formula	system	functional	remark	result
otherwise bare GaN(10-10)	reaction Cl* + H* → HCl(g) (recombinative desorption) at two bonded surface atoms (Ga-Cl and N-H), periodic surface cell, 1.32 nm²	RPBE//r2SCAN+rVV10	r2SCAN+rVV10 missed its lab check on barriers; no saddle was found	Ea 2.52 eV
hydroxylated m-HfO2(-111) slab with 2.3 singly coordinated and 2.3 bridge-bonded OH groups per nm² of surface	surface Hf atom (bonded to 6 O, and to O of the adsorbate; 1.6 Å below the adsorbate-free surface's top heavy atom; one of 2 alike) beside intact adsorbed Si(nPr)(OMe)3, surface concentration Γ = 0.76 nm⁻²	r2SCAN on r2SCAN+rVV10 geometries	-	Q_Bader of Hf (ground state) 2.66 e; net Bader charge of the core-ionized hafnium atom, core-hole charge included 2.81 e; spread of the Hf 4f7/2 initial-state shifts across like atoms (highest minus lowest) 0.10 eV
hydroxylated m-ZrO2(-111) at a bridging OH coverage of 4.5 nm⁻²	O atom (bonded to C; one of 5 alike) of intact adsorbed Mo(CO)6, surface concentration Γ = 0.75 nm⁻²	r2SCAN ΔSCF on r2SCAN+rVV10 geometries	not checked against measurements	core-level O 1s binding-energy shift (relative to O bonded to C in gaseous hexacarbonylmolybdenum) -0.56 eV; initial-state part of the O 1s shift (relative to O bonded to C in gaseous hexacarbonylmolybdenum) 0.26 eV; final-state (screening) part of the O 1s shift (relative to O bonded to C in gaseous hexacarbonylmolybdenum) -0.82 eV
pristine AlN (10-10) facet	Cl atom (in Cl3Si; bonded to Si; one of 2 alike) of reacted SiCl4 (split into Cl3Si (on Al and N) and Cl (on Al)), surface concentration Γ = 1.08 nm⁻²	r2SCAN ΔSCF on r2SCAN+rVV10 geometries	its lab check passed, but had no case like this; other products may be lower	Cl 2p3/2 core-level binding energy (CLBE, from the surface's pre-adsorption vacuum level, aligned to one measured peak) 204.91 eV